First-principles data

Calculations on an N atom (in C9H17N2Zr; bonded to 2 C and Zr; accepting an H bond from O; one of 2 alike) of the adsorbed product of the step O-H* + ZrCp(NMe2)3 → O-Zr(C5H5)(NMe2)2* + HNMe2 on silanol-terminated SiO<sub>2</sub> (α-cristobalite, (101) face) with 4.9 single ≡Si–OH sites per nm² (at a coverage of 0.61/nm²) with HSE06 ΔSCF on r²SCAN+rVV10 geometries (remark: not checked against measurements; the product may have lower forms) yield a XPS chemical shift of N 1s relative to nitrogen bonded to 2 C and Zr in gaseous cyclopentadienyl tris(dimethylamino)zirconium of 0.57 eV.